Computed values

According to r²SCAN, Hf3ZrO in Cm, no. 8 has an energy of formation of -1.14 eV/atom. At the r²SCAN level, RhPd2Cu in R3m, no. 160 shows a states at the Fermi level of 1.04 per eV per atom. At the r²SCAN level, Ni3Pt4Sn in I4/mmm, no. 139 shows a log moment slope with log volume of 1.68 and a hydrostatic bulk modulus of 215 GPa. According to r²SCAN, ZrRu4Zn2Ge in P4/mmm, no. 123 has a wavelength (dip in reflectance) of 580 nm and a reflectance (dip in reflectance) of 41 %. At the r²SCAN level, CaScMg in P4/nmm, no. 129 shows a states at the Fermi level per eV per atom of its element (Ca 3d) of 0.48 and a states at the Fermi level per eV per atom of its element (Sc 3d) of 0.78. At the r2SCAN+rVV10 level, C12H12BrIO2 in P-1, no. 2 shows a distance to the next valence band of 0.00 eV. At the HSE06 level, LiRa2AtO6 in Fm-3m, no. 225 shows a calculated band gap of 2.35 eV. According to r²SCAN, YCu2Al3 in P6/mmm, no. 191 has a bulk modulus of 108 GPa.